Simulation summary

Compound	Space group	System	experimental value	Method	Remark	Result
tetragonal CoNi3Ge2	P4mm	+2.4% biaxial strain in the (001) plane, other dimensions held	-	PBEsol	-	calculated band gap 0.00 eV
cubic BiTlF6	Fm-3m	-2.4% uniaxial strain along [001]	-	r2SCAN	-	electron effective mass 0.43 electron masses
high tridymite (SiO2)	-	+1.5% shear strain between [11-20] and [0001]	SiO2 (amorphous): electron mass 0.5 m_e (film, tunnelling effective mass, thermally grown thin oxide, Fowler-Nordheim tunnelling)	r2SCAN	-	electron effective mass 0.60 electron masses
tetragonal Pt6InAl	P4/mmm	-	-	HSE06	-	calculated band gap 0.00 eV
monoclinic HfMoSe3Te	Pm	-	-	HSE06	-	density of states within about 0.4 eV of the Fermi level 0.228 states/eV per atom; spin polarisation near the Fermi level 70.20 %; largest spin moment on one atom 1.961 μB
tetragonal Sr2Pt4SnGeSi2	P-4m2	at 16 GPa	-	TPSS	-	calculated band gap 0.00 eV
hexagonal TaW3S8	P-6m2	-	-	vdW-DF-C09	doubtful	density of states within about 0.4 eV of the Fermi level 0.182 states/eV per atom
orthorhombic K2LiSb	Cmcm	-	-	PBEsol	without LO-TO splitting	highest zone-center phonon 451 cm⁻¹